First-principles data

intermetallic CaPd5 [P6/mmm], single-crystalline, specularity parameter p = 0, average over crystal orientations; r2SCAN with spin–orbit coupling + a Boltzmann size-effect model (remark: not checked against measurements; its bulk resistivity comes from a calculation that missed its lab check); resistivity of a 5 nm wide square wire at 295 K: 43.8 μΩ cm; resistivity of a 10 nm wide square wire at 295 K: 32.5 μΩ cm; resistivity of a 20 nm wide square wire at 295 K: 26.9 μΩ cm; resistivity of a 50 nm wide square wire at 295 K: 23.6 μΩ cm
ruthenium antimonide RuSb [Pnma], J ∥ [010] on (100), single crystal, Fuchs-Sondheimer-type diffuse surfaces with p = 0; r2SCAN + a Boltzmann size-effect model (remark: not checked against measurements; its bulk resistivity comes from a calculation that missed its lab check); resistivity of a 5 nm wide square wire at 295 K: 47.1 μΩ cm; resistivity of a 10 nm wide square wire at 295 K: 41.1 μΩ cm; resistivity of a 20 nm wide square wire at 295 K: 38.3 μΩ cm